Computed values

bare C54-TiSi2(001) versus amorphous HfO2 with 6.7 OH per nm², initial uptake of MoO2Cl2 after the inhibitor (dimethylamino)trimethylsilane (100 Pa; a full layer wherever it stays), precursor at 10 Pa by transition-state theory on r2SCAN+rVV10 (no better than guessing on published processes) (remark: this method missed its lab check on sticking probabilities; first steps on ideal surfaces, not a film's selectivity; one patch of a glass that a learned potential made; the slab has a lower form; this approach missed its lab check on selectivity) → lg of the uptake rate on TiSi2(001) relative to that on HfO2, at 250 °C 2.0